Calculated properties

formula; space group; method; result
Ce2TeSe3; Pma2; r²SCAN+rVV10; "zz component of the Te electric-field-gradient tensor in its principal axis system 70.8 ×10²¹ V/m²; η of the EFG at Te 0.01"
PdLa₃Si₃; C2/m; DFT-r2SCAN; "zz component of the Pd electric-field-gradient tensor in its principal axis system 17.5 ×10²¹ V/m²; η of the EFG at Pd 0.18; Pd quadrupolar coupling magnitude 280 MHz; highest Pd NQR frequency 83.4 MHz"
RbTbSe₂O₈; P-3; DFT-r2SCAN; "zz component of the Rb electric-field-gradient tensor in its principal axis system 2.79 ×10²¹ V/m²; η of the EFG at Rb 0.00; Rb quadrupolar coupling magnitude 9.01 MHz; highest Rb NQR frequency 4.50 MHz; zz component of the Se electric-field-gradient tensor in its principal axis system -6.70 ×10²¹ V/m²; η of the EFG at Se 0.00"
InScCs₂I₆; Fm-3m; r²SCAN+rVV10; "zz component of the Cs electric-field-gradient tensor in its principal axis system 0.00 ×10²¹ V/m²; zz component of the Sc electric-field-gradient tensor in its principal axis system 0.00 ×10²¹ V/m²; zz component of the In electric-field-gradient tensor in its principal axis system 0.00 ×10²¹ V/m²; zz component of the I electric-field-gradient tensor in its principal axis system 23.5 ×10²¹ V/m²; η of the EFG at I 0.00; I quadrupolar coupling magnitude 391 MHz"